- ordered Hf0.5Zr0.5O2 in Pc, No. 7, O_i–H_i pair, polar orthorhombic phase, Hf and Zr in alternate (001) planes, charge 0, spin 1/2, about C1 symmetry, nucleus: Zr with 7 O at 2.10 to 2.24 Å, 3.6 Å from the atom with the most spin: hybrid DFT (HSE06) (remark: this charge is never the stable one; the isotropic part is numerically unsure by about 3 MHz; the isotropic part lacks core polarization) smallest-magnitude principal value of the ⁹¹Zr hyperfine tensor 5.20 MHz, ⁹¹Zr principal hyperfine coupling constant of intermediate magnitude 7.77 MHz, ⁹¹Zr principal hyperfine coupling constant of largest magnitude 8.13 MHz
- amorphous indium gallium zinc oxide with an atomic ratio of In:Ga:Zn = 1:2:1, Zn atom (bonded to 4 O; 3.43 Å from the defect) at interstitial H (charge +1; as a hydroxyl; nearest metals Ga at 2.5 Å, Ga at 2.5 Å, In at 2.6 Å, Ga at 2.9 Å and Ga at 3.3 Å): HSE06 on r²SCAN geometries (remark: such values missed their lab check; a learned potential made the glass) ⁶⁷Zn quadrupolar coupling constant C_Q 20.1 MHz
- AlN(10-10) passivated with one NH2 group on every outermost Al and one H atom on every outermost N, band of the antisymmetric C-H stretch of CH3 bonded to N (the higher in wavenumber of 2 such; 2 modes per cell) at the reacting site after the step N-H* + Hf(NEtMe)4 → N-Hf(NEtMe)3* + HNEtMe, 0.9 nm² cell: rev-vdW-DF2 (remark: the product may have lower forms) harmonic band position averaged over modes with intensities as weights 2994 1/cm
- non-crystalline SiCN hydrogenated to 21 at.% H (cell formula Si46N32C26H28), reaction Si-H + NH3 → Si-NH2 + H2 of one molecule with one Si-H bond, at one 1.49 Å bond picked for a low transition state, with the attacked Si bonded to 1 H and 3 N, and the leaving H to 1 Si: PBE0-D3(BJ) on r²SCAN+rVV10 geometries (remark: barely checked against measurements; the glass is a bond-switching model; other bonds change too; this glass's gap and easiest reactions may be those of defects; probably about 0.2 eV too low, to judge by coupled cluster on molecules; the highest of 2 saddles) transition-state energy relative to the gas-phase molecule and pristine glass 0.47 eV, activation energy relative to the molecule's lowest-energy state next to the bond 1.01 eV
- a-Si2N2O, reaction Si-N + HBr → Si-Br + H-N of one molecule with one Si-N bond, at one 1.73 Å bond picked for a low transition state, with the attacked Si bonded to 1 O and 3 N, and the leaving N to 3 Si at angles of 93° and 156° to the bond: PBE0-D3(BJ) on r²SCAN+rVV10 geometries (remark: a learned potential made the glass; the highest of 2 saddles; the attacked bond doesn't fully break; a higher saddle may lie on the way) calculated gamma-point energy gap of the simulation cell at the TS geometry 4.94 eV
- reaction SiCH3* → CH3* + Si* on Si-terminated MnP-type RhSi(011) (axes b < a < c): optB88-vdW//rev-vdW-DF2 (remark: not checked against measurements) ΔrE for separately adsorbed species -0.26 eV
- amorphous InGaZnO4 of low density (4.75 g/cm³), O vacancy holding one H (charge 0; as H on metal; the missing O was bonded to 2 In, 1 Ga and 1 Zn; nearest metals Zn at 2.0 Å, Ga at 2.2 Å, In at 2.6 Å, In at 2.9 Å and Ga at 3.2 Å): hybrid DFT (HSE06) (remark: not checked against measurements; a learned potential made the glass) energy with respect to the mean of the two adjacent charge states (positive means this state is never stable) 0.40 eV
- Ag in Fm-3m, No. 225, free-standing (100) slab, 0.62 nm thick,, 3 atomic layers: PBEsol on rescaled r²SCAN geometries density of states at the Fermi level 0.311 states/(eV atom)
- OH-terminated amorphous SiO2 (4.1 OH nm⁻²), reaction [C2H3O2]* + Hf(OiPr)4 → OiPr* + [C2H3O2]Hf(OiPr)3 (Hf(OiPr)4 = tetraisopropoxohafnium) at a full inhibitor layer of acetic acid (bound by AcOH + OH* → C2H3O2* + H2O; 3.4 per nm²), 1.45 nm² cell, gas at 10 Pa: transition-state theory on r²SCAN+rVV10 (remark: not checked against measurements; an unconfirmed saddle; one patch of a glass that a learned potential made; the slab has a lower form; with estimated vibrations) log₁₀ of the net reaction rate per surface site (s⁻¹) at 150 °C, side reactions ignored 3.0, log₁₀ of the net reaction rate per surface site (s⁻¹) at 250 °C, side reactions ignored 1.4, log₁₀ of the net reaction rate per surface site (s⁻¹) at 350 °C, side reactions ignored 0.2
- diamond-cubic Ge in Fd-3m, Si on Ge's site, neutral: r²SCAN + T-matrix and Boltzmann transport (remark: this method missed its lab check) lattice thermal conductivity at 300 K for a defect concentration of 1 × 10¹⁷ cm⁻³ 60.4 W m⁻¹ K⁻¹, κ_lat(300 K) at a defect concentration of 1×10¹⁸ cm⁻³ 60.3 W m⁻¹ K⁻¹, 300 K lattice thermal conductivity at a defect density of 1E19 cm-3 59.5 W m⁻¹ K⁻¹, lattice thermal conductivity at 300 K for a defect concentration of 1 × 10²⁰ cm⁻³ 53.4 W m⁻¹ K⁻¹, phononic thermal conductivity at 300 K with 1 × 10²¹ defects per cubic centimetre 34.7 W m⁻¹ K⁻¹
- the gas-phase oxidative addition RhH(CO)3 + SiH4 → RhH2(SiH3)(CO)3: r²SCAN-D4//ωB97X-D3(BJ) (remark: the same calculation in ωB97M-V missed its lab check on transition metals' reaction enthalpies) heat of reaction ΔH at 298 K -64.4 kJ/mol
- a-HfO2, one Ne atom, at one cell's lowest site, centred 2.54 Å from the nearest atom of the undisturbed glass, closest contact Ne to O 2.60 Å: r²SCAN on r²SCAN+rVV10 geometries (remark: not checked against measurements; a learned potential made the glass) solution energy E_sol (gas-phase reference, negative = bound) 0.20 eV